Simulation summary

* (110) B₂Co₃Mn surface (Fmm2), slab thickness = 5.4 Å: r²SCAN mean nearest-neighbour (NN) spacing 2.034 Å, film thickness measured between the outermost atomic centers 4.585 Å, shortest interatomic distance 1.947 Å
* TiVMoPt (F-43m), (110) surface, 4.3 Å film: GGA-PBEsol workfunction 4.48 eV